compound, space group, system, method, remark, result
CmCl₃, "P6₃/m, no. 176", "(101̄0) face, 19.1-Å-thick slab", BEEF-vdW, -, net magnetic moment μ 1.8 Bohr magnetons per atom
KLaSSe, "R3m, no. 160", "(112̄0) face, 6.5-Å-thick slab", HSE, -, theoretical band gap 2.6 eV
Ti₅NbAl₆, "Immm, no. 71", "(0 0 1) face, 5.9-Å-thick slab", r2SCAN+SOC, doubtful: it includes the strain energy of another functional's geometry, surface energy per unit area 1.8 J m⁻²
MgPbSn₄Se₆, "P2/m, no. 10", -, rSCAN, -, theoretical electronic gap between occupied and empty levels 0.018 eV